We ran BLYP on TiTa3Ru4 in Cmmm and found that its DOS near EF (about ±0.2 eV) is 0.988 states/eV per atom.

We ran GGA-PBEsol on Na2PdC2 in P-3m1 (biaxially strained by -2% in the (0001) plane) (remark: doubtful) and found that its mean electronic dielectric constant ε∞ is 7.956 and its n∞ (orientational average) is 2.821.

When GeSi5N8 in Pm (+2% biaxial strain in (001), no Poisson relaxation) is calculated with HSE06@PBE, the computed min. direct gap is 5.479 eV.

We ran GGA-PBE on a sheet of SnS and found that its mean NN distance is 2.610 angstrom, its geometric thickness (center to center of the outermost atoms) is 1.461 angstrom, its lattice parameter a is 3.746 angstrom and its average of the 3 shortest interatomic distances from the Sn site is 2.610 angstrom.

When Y3InN4 in C2/m is calculated with GGA-PBE, the mean atomic volume is 14.4 Å^3/atom.

When Au2BrI in Amm2 is calculated with HSE06+SOC, the computed band-gap energy is 0.00 eV.

When rhombohedral MoS2 (P = 6 GPa) is calculated with PET-MAD-S 1.6+D3(BJ) (machine-learned potential), the frequency of the lowest Γ-point optical mode (negative values denote imaginary frequencies) is 281.7 cm-1.

When YCu2Er in Fm-3m is calculated with SevenNet-l3i5 (machine-learned potential), the longitudinal wave speed cL in a polycrystal is 3.684 km/s, the transverse sound velocity vt of the polycrystalline aggregate is 1.797 km/s and the Debye temperature ΘD from the average sound velocity is 219.1 K.